{"compound": "ordered Ba0.5Sr0.5Zr0.5Ti0.5O3", "space_group": "F-43m, No. 216", "method": "GLLB-SC", "conduction-band effective mass [m₀]": 0.80}
{"compound": "C2H4N2S2", "space_group": "P21/c", "method": "vdW-DF-cx", "remark": "doubtful", "conduction-band effective mass [m₀]": 1.91}
{"compound": "C6H9N3S2", "space_group": "P21, No. 4", "method": "HSE12", "conduction-band effective mass [m₀]": 2.42}
{"compound": "SrY2Se4", "space_group": "P2/m", "method": "DFT (PBEsol)", "conduction-band effective mass [m₀]": 0.40}
{"compound": "CaMgRb2Sb2", "space_group": "P-4m2, No. 115", "system": "on the lattice of Rb2CaMgBi2", "method": "hybrid DFT (HSE06)", "conduction-band effective mass [m₀]": 0.17}
{"compound": "C10H10Cl6IN2P", "space_group": "C2/m, No. 12", "method": "SOGGA", "conduction-band effective mass [m₀]": 1.14}
{"compound": "ordered Sn0.2Ge0.8S0.6Te0.4", "space_group": "R3m, No. 160", "system": "+2.4% biaxial strain in the (0001) plane, other dimensions held", "method": "DFT-LDA", "remark": "doubtful: it relaxed to a cell whose proportions differ from the given one's by over 8%", "conduction-band effective mass [m₀]": 0.16}
{"compound": "C6H7FO3", "space_group": "P1", "system": "at 1 GPa", "method": "r²SCAN+rVV10", "conduction-band effective mass [m₀]": 2.21}